Computed values

When a free-standing ZrO₂ slab (parent phase: polar orthorhombic Pca21, orientation: (001), cation layers: 6) (bulk polarization along c, both surfaces with 1 H₂O adsorbed apiece per 27 Å² cell, surface polarity assigned as cleaved) is calculated with r2SCAN+rVV10 (remark: not checked against measurements; the film left that phase as it relaxed, and what it became depends on the search), the half the slab's total excess 2D stress along the 5.06 Å lattice vector (tensile positive) is -2.94 N/m and the excess in-plane normal force per unit width per face perpendicular to the 5.06 Å cell edge (positive in tension) is 3.13 N/m.